DFT results

KScP$_2$S$_6$ (Fdd2, No. 43) by r²SCAN+rVV10 → quadrupole coupling size (Sc) 5.00 MHz, highest NQR line (Sc) 0.965 MHz, field gradient Vzz (P) -0.191 ×10²¹ V/m², field gradient's asymmetry (P) 0.93
CaIr$_2$ZnSi (P4/nmm, No. 129) by r2SCAN → quadrupole coupling size (Zn) 2.27 MHz, highest NQR line (Zn) 0.682 MHz, field gradient Vzz (Si) -2.57 ×10²¹ V/m², field gradient's asymmetry (Si) 0.00
Sc$_2$Ni$_2$Be (C2/c, No. 15) by r2SCAN → quadrupole coupling size (Ni) 20.3 MHz, highest NQR line (Ni) 11.2 MHz, field gradient Vzz (Be) -0.26 ×10²¹ V/m², field gradient's asymmetry (Be) 0.46, quadrupole coupling size (Be) 0.335 MHz, highest NQR line (Be) 0.173 MHz
Ba2Pt2In (C2/c) by r2SCAN → quadrupole coupling size (In) 77.1 MHz, highest NQR line (In) 12.8 MHz
Sr2Co2As2N (C2/m) by r2SCAN → quadrupole coupling size (Co) 51.7 MHz, highest NQR line (Co) 10.3 MHz, field gradient Vzz (As) 4.42 ×10²¹ V/m², field gradient's asymmetry (As) 0.55, quadrupole coupling size (As) 33.3 MHz, highest NQR line (As) 17.5 MHz
Cs$_2$SrCd$_2$Te$_4$ (C2/m, No. 12) by r²SCAN+rVV10 → quadrupole coupling size (Sr) 41.1 MHz, highest NQR line (Sr) 6.84 MHz, field gradient Vzz (Cd) -5.77 ×10²¹ V/m², field gradient's asymmetry (Cd) 0.35
CaScGe$_2$ (Amm2, No. 38) by r2SCAN → quadrupole coupling size (Sc) 4.51 MHz, highest NQR line (Sc) 0.959 MHz
HfTiSe$_4$ (C2/m, No. 12) by r²SCAN+rVV10 → quadrupole coupling size (Ti) 10.2 MHz, highest NQR line (Ti) 2.18 MHz
La$_2$Pd$_2$GeSb (P$\bar{6}$m2, No. 187) by r2SCAN → quadrupole coupling size (Ge) 17.6 MHz, highest NQR line (Ge) 2.94 MHz, field gradient Vzz (Sb) -10.3 ×10²¹ V/m², field gradient's asymmetry (Sb) 0.00, quadrupole coupling size (Sb) 135 MHz, highest NQR line (Sb) 40.6 MHz
Sr$_2$PdInO$_6$ (P2$_1$/c, No. 14) by r2SCAN → quadrupole coupling size (In) 18.3 MHz, highest NQR line (In) 2.91 MHz
Sr2Ag6GaAl (C2/m) by r2SCAN → quadrupole coupling size (Ga) 23.8 MHz, highest NQR line (Ga) 12.0 MHz, field gradient Vzz (Al) 2.02 ×10²¹ V/m², field gradient's asymmetry (Al) 0.49, quadrupole coupling size (Al) 7.16 MHz, highest NQR line (Al) 2.06 MHz
Sc3NiIn (P63/mmc) by r2SCAN → quadrupole coupling size (Ni) 18.3 MHz, highest NQR line (Ni) 9.17 MHz, field gradient Vzz (In) -11.5 ×10²¹ V/m², field gradient's asymmetry (In) 0.00, quadrupole coupling size (In) 216 MHz, highest NQR line (In) 35.9 MHz
Sr2Pd3Ga4Ge (P-4m2) by r2SCAN → quadrupole coupling size (Ge) 46.4 MHz, highest NQR line (Ge) 7.74 MHz
SrLa2Pd4Ge4 (Immm) by r2SCAN → quadrupole coupling size (La) 21.7 MHz, highest NQR line (La) 4.40 MHz
Rb2ZrTiS5 (Cmc21) by r²SCAN+rVV10 → quadrupole coupling size (Ti) 19.9 MHz, highest NQR line (Ti) 4.07 MHz
MgCuZn$_4$ (Pmma, No. 51) by r2SCAN → quadrupole coupling size (Cu) 7.13 MHz, highest NQR line (Cu) 3.74 MHz
C15H17N3OS (P-1) by r²SCAN+rVV10 → quadrupole coupling size (S) 29.6 MHz, highest NQR line (S) 16.8 MHz
ThPtAs (P3m1) by r2SCAN → quadrupole coupling size (As) 75.7 MHz, highest NQR line (As) 37.8 MHz
La$_2$Co$_2$Ni$_{15}$ (R$\bar{3}$m, No. 166) by r2SCAN → quadrupole coupling size (Co) 2.39 MHz, highest NQR line (Co) 0.512 MHz
Ta2Ge (I4/mcm) by r2SCAN → quadrupole coupling size (Ge) 58.5 MHz, highest NQR line (Ge) 9.75 MHz
CoNbO$_4$ (C2/m, No. 12) by r²SCAN+U → quadrupole coupling size (Nb) 20.5 MHz, highest NQR line (Nb) 3.40 MHz
C16H14CoN4O2S2 (P-1) by r²SCAN+rVV10 → quadrupole coupling size (O) 11.5 MHz, highest NQR line (O) 3.38 MHz, field gradient Vzz (S) 20.8 ×10²¹ V/m², field gradient's asymmetry (S) 0.23, quadrupole coupling size (S) 34.9 MHz, highest NQR line (S) 17.6 MHz
Sc2Co3Ir (R-3m) by r2SCAN → quadrupole coupling size (Co) 42.0 MHz, highest NQR line (Co) 8.26 MHz
Mg$_6$ZnBi (Amm2, No. 38) by r2SCAN → quadrupole coupling size (Bi) 158 MHz, highest NQR line (Bi) 24.3 MHz